Calculated properties

Nb3WO8 in Immm, at 20 GPa
functional: r2SCAN+rVV10
density of states within about 0.4 eV of the Fermi level: 0.401 states/eV per atom

C14 HfFe2 in P63/mmc, on the lattice of TiFe2
functional: PBE
density of states within about 0.4 eV of the Fermi level: 0.999 states/eV per atom
spin polarisation near the Fermi level: -8.03 %
largest spin moment on one atom: 1.497 μB

trigonal Mn2CdTe3 in P3m1, trigonal, under uniaxial strain of +2% in the [0001] direction, other dimensions fixed
functional: PBE
density of states within about 0.4 eV of the Fermi level: 0.277 states/eV per atom
largest spin moment on one atom: 4.110 μB
energy relative to the unstrained cell: 2.195 meV/atom
uniaxial stress, positive in tension: 1.450 GPa

trigonal Mo2WN3 in P-3m1, trigonal
functional: r2SCAN
density of states within about 0.4 eV of the Fermi level: 0.434 states/eV per atom

cubic Co7Ti4Ge6 in Im-3m, cubic, uniaxially strained by +2% along [111]
functional: PBEsol
remark: doubtful
density of states within about 0.4 eV of the Fermi level: 0.630 states/eV per atom

NbSeTe in P3m1, -3.6% biaxial strain in the (0001) plane, other dimensions held
functional: LDA
density of states within about 0.4 eV of the Fermi level: 0.775 states/eV per atom

MnAu in Pm-3m
functional: LDA
density of states within about 0.4 eV of the Fermi level: 0.643 states/eV per atom
largest spin moment on one atom: 3.479 μB
measured: MnAu (distorted CsCl type, P4/mmm): ordered moment 3.5 μB (for Mn)

hexagonal Al3Zr3C5 in P63/mmc, hexagonal, (0001) in-plane biaxial strain of +1%
functional: PBEsol
density of states within about 0.4 eV of the Fermi level: 0.097 states/eV per atom
energy relative to the unstrained cell: 3.622 meV/atom
mean in-plane stress, positive in tension: 4.731 GPa

trigonal Sn4MoS10 in P-3m1, trigonal
functional: LDA
remark: doubtful: the average over energy may be far from the value at the Fermi level itself, and can even change the other way
density of states within about 0.4 eV of the Fermi level: 0.228 states/eV per atom

In8WSSe6 in P3m1
functional: LDA
density of states within about 0.4 eV of the Fermi level: 0.261 states/eV per atom

trigonal In2B4N5P in P3m1, trigonal
functional: rev-vdW-DF2
density of states within about 0.4 eV of the Fermi level: 0.325 states/eV per atom

monoclinic Ta2Hf3S2Se8 in Cm, monoclinic, (010) in-plane biaxial strain of +1%
functional: PBE
density of states within about 0.4 eV of the Fermi level: 0.319 states/eV per atom